DFT results

| Formula | Symmetry | System | Method | Remark | Result |
|---|---|---|---|---|---|
| RaAs$_{2}$O$_{6}$ | #162 | - | M05 | - | calculated direct band gap 6.561 eV |
| Zr6CO2 | P-31m | - | r2SCAN | - | elastic modulus C$_{33}$ 286.1 GPa; elastic modulus C$_{44}$ 58.04 GPa; Poisson's ratio (Voigt–Reuss–Hill average) 0.315; longitudinal sound speed in the polycrystalline material 6.219 km s⁻¹; transverse sound velocity v$_{t}$ of the polycrystalline aggregate 3.229 km s⁻¹; θ$_{D}$ from the mean sound velocity 424.8 K |
| Os$_{5}$Sn$_{2}$Si | #139 | - | BEEF-vdW | doubtful: the average over energy may be far from the value at the Fermi level itself, and can even change the other way | density of electronic states g(E) within roughly 0.4 eV on either side of the Fermi level 0.717 states/eV per atom |
| In$_{3}$Ga$_{4}$P$_{6}$As | #8 | (100) plane strained biaxially by -1.5% | LAK | - | calculated direct band gap 1.987 eV |